DFT results

crystal  system  functional  remark  In 3d XPS binding energy shift vs. the mean over In atoms in the defect-free film [eV]
In-Ga-O in the amorphous phase (In:Ga at. ratio 3:1)  In atom (with a share of the trapped electrons; neighbours O at 2.03, 2.15, 2.21, 2.34 and 2.48 Å; nearest metal In at 2.91 Å; 2.78 Å from the defect) at interstitial H (charge -1; as a hydroxyl; nearest metals In at 2.4 Å, In at 2.6 Å, In at 2.8 Å, In at 2.8 Å and In at 3.5 Å)  r2SCAN ΔSCF  not checked against measurements; a learned potential made the glass; it may ionize in a larger cell; metals trap two of the electrons, and in HSE06 such forms are almost never as stable as charge +1; includes a lasting rearrangement of the glass; without the cell's charged background, about 0.2 eV higher per unit of positive charge  -0.26